Crystal	System	Functional	Remark	Result
Si(111) capped by a monolayer of H, one on each topmost Si	etch step (*Si)2Si(OH)2 + HF(g) → (*Si)SiF(OH)2 + *SiH (HF breaking the Si-Si back bond; once the site has reacted with 1 H2O), surface area of 1.15 nm² per cell	rev-vdW-DF2//r²SCAN+rVV10	not checked against measurements	energy of adsorption before the reaction step (negative if bound) -0.50 eV; energy of reaction, separated reactants to product -1.04 eV
amorphous SiO2 with a surface OH density of 4.1 nm⁻²	etch step (*O)2SiF2 + MeOH(g) → (*O)SiF2(OCH3) + *OH (MeOH breaking the Si-O back bond; once the site has reacted with 1 HF), Si site with initial bond lengths Si-F 1.57, 1.58 Å and Si-O 1.59, 1.61 Å, breaking the 1.61 Å bond, 1.45 nm² cell	r²SCAN+rVV10	not checked against measurements; one patch of a glass that a learned potential made; one site of one small amorphous model; the surface is metastable, as it has a lower form	energy change on adsorption of the intact reactant (negative if bound) -0.86 eV; relative energy of the product (separated reactants = 0) -0.41 eV
H/Si(001)-(2×1), H-covered everywhere but the reaction site	reaction Ge2H6(g) → GeH3* + GeH3* (dissociative adsorption; GeH3 goes to the Ge atom and GeH3 to the Si atom) at neighbouring atoms of two dimers in one row (bare Si and bare Ge), A = 2.36 nm² per surface cell	rev-vdW-DF2//r²SCAN+rVV10	not checked against measurements	energy of adsorption before reaction, with negative values for bound states -0.72 eV; product energy referenced to the separated reactants -2.51 eV
fluorinated bixbyite In2O3(111), F areal density 3.4 × 10¹⁴ cm⁻²	ligand transfer F* + Si(CH3)3(NMe2) → NMe2* + SiF(CH3)3, which hands NMe2 to a top In atom (originally bonded to 3 O and 3 F), surface area of 1.78 nm² per cell	r²SCAN+rVV10	not checked against measurements	energy of adsorption before the reaction step (negative if bound) -1.06 eV; final-state energy before desorption, relative to the separated reactants 0.22 eV; E_rxn for the most stable form of the surface found, isolated reactants to isolated products -0.31 eV
monolayer MoS2, with one top S in 16 missing	etch step HF(g) → F (on 1 Mo) + H (on 2 Mo) (HF splitting its H-F bond, starting over Mo and S), simulation cell of 1.40 nm²	rev-vdW-DF2//r²SCAN+rVV10	not checked against measurements	energy change on adsorption of the intact reactant (negative if bound) -0.20 eV; relative energy of the product (separated reactants = 0) -0.08 eV
bare Au(111) surface	reaction MoCl5 → MoCl4* + Cl* (dissociative adsorption), A = 1.16 nm² per surface cell	r²SCAN+rVV10	not checked against measurements	energy of adsorption before reaction, with negative values for bound states -1.91 eV; product energy referenced to the separated reactants -1.60 eV; reaction energy ΔE, separated reactants → product, at the most favorable site found -1.68 eV
H-covered GaN(000-1)	reaction Al(CH3)3(g) + H* → Al(CH3)2* + CH4(g) (exchange with a surface group; the molecule's C atom bonds to the surface group's H atom, and the rest of the molecule stays on the surface) at a surface N atom, H on three top atoms in four, 1.05 nm² cell	rev-vdW-DF2//r²SCAN+rVV10	not checked against measurements	energy of adsorption before reaction, with negative values for bound states -2.05 eV; energy of the separated products relative to the separated reactants -1.57 eV; product-complex energy relative to the separated reactants (products adsorbed, not yet desorbed) -1.76 eV; product desorption energy 0.18 eV
hydroxylated α-Al2O3(0001), with 15.3 bridging OH per nm²	reaction O-H* + RuCp2 → O-Ru(C5H5)* + CpH (first ligand exchange), 1.37 nm² cell	rev-vdW-DF2//r²SCAN+rVV10	not checked against measurements	energy of adsorption before reaction, with negative values for bound states -0.69 eV; energy of the separated products relative to the separated reactants 1.68 eV; energy of the separated products relative to the separated reactants, at the best site found 1.46 eV; product-complex energy relative to the separated reactants (products adsorbed, not yet desorbed) 2.52 eV
Cl-covered Ge(110)	reaction SiH2(g) + Cl* → SiH2Cl* (insertion in a surface bond) at a surface Ge atom, A = 1.36 nm² per surface cell	HSE06-D3(BJ)//r²SCAN+rVV10	not checked against measurements; a structure isn't fully relaxed; includes the strain of a crowded layer	energy of adsorption before reaction, with negative values for bound states -0.51 eV; product energy referenced to the separated reactants -3.39 eV
amorphous AlF3	ligand transfer F* + Al(CH3)3 → CH3* + AlF(CH3)2, which hands CH3 to a top Al atom (originally bonded to 5 F), 1.39 nm² cell	RPBE//r²SCAN+rVV10	not checked against measurements; one site of one small amorphous model	energy of adsorption before the reaction step (negative if bound) -0.33 eV; ΔE (separated reactants → separated products) -0.25 eV; final-state energy before desorption, relative to the separated reactants -0.71 eV; E_des of the gaseous product 0.46 eV
β-Si3N4(0001) with 6.0 NH2 and 6.0 NH per nm²	reaction N-H* + SiMe3(NC4H8) → N-SiMe3* + pyrrolidine (first ligand exchange), 1.50 nm² cell	HSE06-D3(BJ)//r²SCAN+rVV10	not checked against measurements	energy of adsorption before reaction, with negative values for bound states -0.71 eV; energy of the separated products relative to the separated reactants -0.44 eV; product-complex energy relative to the separated reactants (products adsorbed, not yet desorbed) -0.86 eV; product desorption energy 0.42 eV
monoclinic ZrO2(-111) ALD starting surface with 4.5 bridging hydroxyls (OH) per nm²	reaction O-H* + Zr(NMe2)4 → O-Zr(NMe2)3* + HNMe2 (first ligand exchange), A = 1.33 nm² per surface cell	rev-vdW-DF2//r²SCAN+rVV10	not checked against measurements	energy of adsorption before reaction, with negative values for bound states -2.44 eV; energy of the separated products relative to the separated reactants -2.20 eV; energy of the separated products relative to the separated reactants, at the best site found -2.76 eV; product-complex energy relative to the separated reactants (products adsorbed, not yet desorbed) -2.79 eV; product desorption energy 0.59 eV
stepped 4H-SiC(0001) surface with bilayer steps, H-terminated except at the reaction site	reaction SiHCl3(g) → SiCl3* + H* (dissociative adsorption) at two neighbouring atoms of a step's edge (bare C and bare C), A = 2.62 nm² per surface cell	ωB97M-V//r²SCAN+rVV10	not checked against measurements	energy of adsorption before reaction, with negative values for bound states -0.44 eV; product energy referenced to the separated reactants -3.82 eV
hydroxylated rutile SnO2(110) with 4.7 terminal OH and 4.7 μ-OH per nm²	reaction OH* + CF3COOH → O2CCF3* + H2O (surface group's replacement), A = 1.29 nm² per surface cell	RPBE//r²SCAN+rVV10	not checked against measurements; sensitive to the slab's thickness	energy of adsorption before reaction, with negative values for bound states -0.13 eV; energy of the separated products relative to the separated reactants 0.36 eV; energy of the separated products relative to the separated reactants, at the best site found 0.10 eV; product-complex energy relative to the separated reactants (products adsorbed, not yet desorbed) 0.19 eV; product desorption energy 0.16 eV
fluorinated monoclinic HfO2(-111), with 18.3 F per nm²	ligand transfer F* + NbCl5 → Cl* + NbFCl4, which hands Cl to a top Hf atom (originally bonded to 5 F and 3 O), 1.31 nm² cell	ωB97M-V//r²SCAN+rVV10	not checked against measurements; the starting site has a lower form; the surface is metastable, as it has a lower form	energy of adsorption before the reaction step (negative if bound) -0.99 eV; final-state energy before desorption, relative to the separated reactants -1.02 eV; E_rxn for the most stable form of the surface found, isolated reactants to isolated products 0.10 eV
hydroxylated wurtzite ZnO(0001), OH_br density = 5.6 nm⁻² (br = bridging)	reaction O-H* + SnMe(NMe2)3 → O-SnMe(NMe2)2* + HNMe2 (first ligand exchange), A = 1.08 nm² per surface cell	RPBE//r²SCAN+rVV10	not checked against measurements; the polar slab has an unscreened field	energy of adsorption before reaction, with negative values for bound states 0.40 eV; energy of the separated products relative to the separated reactants -0.16 eV; product-complex energy relative to the separated reactants (products adsorbed, not yet desorbed) 0.24 eV; product desorption energy -0.40 eV
ZnF2(110) slab	ligand transfer F* + SiHCl(CH3)2 → Cl* + SiHF(CH3)2, which hands Cl to a top Zn atom (originally bonded to 5 F), surface area of 1.65 nm² per cell	HSE06-D3(BJ)//r²SCAN+rVV10	not checked against measurements	energy of adsorption before the reaction step (negative if bound) -1.06 eV; ΔE (separated reactants → separated products) -0.50 eV; final-state energy before desorption, relative to the separated reactants -1.02 eV; E_des of the gaseous product 0.53 eV; E_rxn for the most stable form of the surface found, isolated reactants to isolated products -0.60 eV
chlorine-passivated silicon (001) 2×1 surface with one buried P atom just under the reaction site	reaction H(g) + Cl* → HCl(g) (abstraction by a radical) at a surface Si atom, A = 2.36 nm² per surface cell	HSE06-D3(BJ)//r²SCAN+rVV10	not checked against measurements; its electronic state is in doubt	energy of adsorption before reaction, with negative values for bound states -0.02 eV; energy of the separated products relative to the separated reactants -1.26 eV; product-complex energy relative to the separated reactants (products adsorbed, not yet desorbed) -1.41 eV
AlN(10-10) fully covered by NH2 on the top Al sites and H on the top N sites, one per site	reaction N-H* + TiCl4 → N-TiCl3* + HCl (first ligand exchange), A = 0.93 nm² per surface cell	ωB97M-V//r²SCAN+rVV10	not checked against measurements	energy of adsorption before reaction, with negative values for bound states -1.75 eV
bare In0.25Ga0.75N(10-10) surface	reaction NH3(g) → NH2* + H* (dissociative adsorption; NH2 goes to the Ga atom and H to the N atom) at two bonded surface atoms (bare Ga and bare N), A = 1.39 nm² per surface cell	r²SCAN+rVV10	not checked against measurements; one random arrangement of the alloy	energy of adsorption before reaction, with negative values for bound states -1.62 eV; product energy referenced to the separated reactants -2.01 eV